trigonal CoPtF6 (P-31c) | r2SCAN+U | density-of-states mass of conduction electrons 6.8 m0 | effective density of states in the conduction band at 300 K 4.5e+20 cm^-3 | CB1–CB2 separation within the CBM spin channel 0.00 eV | energy separation to the opposite-spin conduction band minimum 0.02 eV | effective hole mass 8.5 m0 | m*_DOS,h 7.5 m0
monoclinic Bi2CuSbO6 (P2_1/c) | DFT-r2SCAN | density-of-states mass of conduction electrons 1.7 m0 | effective density of states in the conduction band at 300 K 5.4e+19 cm^-3 | gap to the next-higher conduction band 0.00 eV | effective hole mass 7.2 m0 | m*_DOS,h 11 m0 | N_V (300 K) 8.9e+20 cm^-3